LDA predicts that a nanosheet of Sb₂SnTe₄ [R3̄m, rhombohedral] (2 layers) has an IP of 4.87 eV.
GGA-PBEsol predicts that a (001)-oriented surface of magnesium tantalate [P4₂/mnm, tetragonal] (13.8 Å film) has an IP of 7.43 eV.
GGA-PBEsol gives a (001)-oriented surface of rock-salt cadmium sulfide (10.8 Å film) an IP of 5.19 eV. In the lab, CdS (P63mc) shows an ionisation energy of 7.21 eV.
r²SCAN gives the (0001) surface of α-quartz SiO2 [P3221] (9.1 Å film) an IP of 8.71 eV. In the lab, SiO2 (amorphous) shows an ionisation energy of 9.4 eV.